Within AM05, orthorhombic chromium monoboride is found to have a wavenumber of the lowest-lying optical phonon at the Brillouin zone centre (negative if imaginary) of 287.2 1/cm.
TiRhAg2 in I4/mmm (at 4.5 GPa) was studied in HISS, where its wavenumber of the lowest-lying optical phonon at the Brillouin zone centre (negative if imaginary) equals -72.82 1/cm.